Computed values

| compound | case | method | remark | result |
|---|---|---|---|---|
| subsurface O interstitial in RuAl(110) (Al/Ru termination) | energetically most favourable site 2.15–4.3 Å into the slab, at 1.3 O atoms per square nanometre | rev-vdW-DF2 | - | height of the oxygen atom over the uppermost atoms of the pristine surface -4.16 angstrom; O–Al NN distance 1.82 angstrom; O–Ru NN distance 2.16 angstrom; QTAIM charge of O -1.39 e |
| interstitial O in the subsurface of Si-terminated PtSi(011) | axes b < a < c, 1.3 O atoms/nm², most stable site up to 2.37 Å deep | rev-vdW-DF2 | metastable, as a structure with a displaced host atom lies lower | height of the oxygen atom over the uppermost atoms of the pristine surface -2.64 angstrom; O–Si NN distance 1.71 angstrom; QTAIM charge of O -1.52 e |
| subsurface interstitial O in stepped Ru(10-15) | O adlayer at 4.9 at./nm² (5 at./cell), most weakly held atom buried at its energetically preferred site 2.15–4.3 Å down, rest of the layer still on the surface | rev-vdW-DF2 | - | height of the oxygen atom over the uppermost atoms of the pristine surface -4.43 angstrom; O–Ru NN distance 1.90 angstrom; minimum separation between this O and the remaining O adatoms 5.59 angstrom; QTAIM charge of O -0.92 e |